Simulation summary

Within r2SCAN meta-GGA, Mn substituting for Sn in ScSnO2 (R-3m) (1 in 7) is found to have a near-Fermi-level density of states (DOS, window half-width ≈ 0.4 eV) of 0.095 states/eV per atom, a spin polarisation near the Fermi level of 2.24 %, a total magnetic moment per cell of 3.77 μ_B and a largest local magnetic moment (spin contribution) of 3.816 μ_B. Within r2SCAN meta-GGA, SrEuAg2Cu2Ge4 (C222) is found to have a near-Fermi-level density of states (DOS, window half-width ≈ 0.4 eV) of 0.781 states/eV per atom, a spin polarisation near the Fermi level of 60.57 %, a modulus of rigidity (Hill average) of 41.30 GPa, a Hill-averaged Young's modulus of 105.3 GPa, a maximum zone-centre vibrational frequency of the computational cell of 233.6 cm-1 and a largest local magnetic moment (spin contribution) of 6.807 μ_B. Li on the Ge site in D019 Fe$_{3}$Ge (substituted fraction x = 1/6) was studied in DFT (PBEsol), where its near-Fermi-level density of states (DOS, window half-width ≈ 0.4 eV) equals 0.843 states/eV per atom, its spin polarisation near the Fermi level equals -11.75 %, its total magnetic moment per cell equals 37.61 μ_B and its largest local magnetic moment (spin contribution) equals 2.176 μ_B. A neutral Au-on-Mg antisite defect in Au$_{3}$CuMg (C2/c) (30 atoms/cell) was studied in DFT (PBEsol), where its near-Fermi-level density of states (DOS, window half-width ≈ 0.4 eV) equals 0.293 states/eV per atom. A neutral Ti-on-Sn antisite defect in NbSnTi$_{2}$ (P4/mmm) (32 atoms/cell) was studied in DFT (PBEsol), where its near-Fermi-level density of states (DOS, window half-width ≈ 0.4 eV) equals 0.982 states/eV per atom. Within WC, N$_{2}$Ti$_{5}$V$_{3}$ (I4/mmm) is found to have a near-Fermi-level density of states (DOS, window half-width ≈ 0.4 eV) of 0.832 states/eV per atom. Within r2SCAN meta-GGA, a neutral As vacancy (site 1 of 3) in In7As5Sb2 (Immm) (28-atom cell) is found to have a near-Fermi-level density of states (DOS, window half-width ≈ 0.4 eV) of 0.390 states/eV per atom. A neutral missing C atom in CFeY$_{2}$Zn (P4/mmm) (30 atoms/cell) was studied in DFT-LDA (remark: doubtful), where its near-Fermi-level density of states (DOS, window half-width ≈ 0.4 eV) equals 0.639 states/eV per atom, its spin polarisation near the Fermi level equals -12.51 %, its total magnetic moment per cell equals 1.295 μ_B and its largest local magnetic moment (spin contribution) equals 1.312 μ_B. Within r2SCAN+SOC, InRh$_{3}$Sn$_{4}$Sr$_{2}$ (P-4m2) is found to have a near-Fermi-level density of states (DOS, window half-width ≈ 0.4 eV) of 0.578 states/eV per atom. Neutral interstitial W in O$_{12}$SrW$_{4}$ (Im-3m) (34 atoms/cell) was studied in HSE06 hybrid DFT (remark: doubtful: the cell's symmetry or starting geometry may have kept it from a lower structure), where its near-Fermi-level density of states (DOS, window half-width ≈ 0.4 eV) equals 0.238 states/eV per atom. Within HSE06 hybrid DFT, Ta3W3Mo (R3m) is found to have a near-Fermi-level density of states (DOS, window half-width ≈ 0.4 eV) of 0.528 states/eV per atom. C$_{4}$Ge$_{2}$Hf$_{7}$TiZn$_{2}$ (Aem2) (dopants far apart) was studied in HSE06 hybrid DFT, where its near-Fermi-level density of states (DOS, window half-width ≈ 0.4 eV) equals 0.321 states/eV per atom. Sb substituting for Sn in SnGe11 (Cm) (1 in 4) was studied in GFN1-xTB (tight binding), where its near-Fermi-level density of states (DOS, window half-width ≈ 0.4 eV) equals 0.154 states/eV per atom. Br on the Se site in Pd$_{8}$SeZn$_{2}$ (P4/mmm) (substituted fraction x = 1/4) was studied in r2SCAN meta-GGA, where its near-Fermi-level density of states (DOS, window half-width ≈ 0.4 eV) equals 0.644 states/eV per atom. La on the Ba site (5-fold site) in Au$_{3}$Ba$_{4}$ (P-1) (substituted fraction x = 1/20) was studied in BEEF-vdW, where its near-Fermi-level density of states (DOS, window half-width ≈ 0.4 eV) equals 0.786 states/eV per atom. Within AM05, Co substituting for Ru in RuO2 (P42/mnm) (12.5% Co) is found to have a near-Fermi-level density of states (DOS, window half-width ≈ 0.4 eV) of 0.636 states/eV per atom.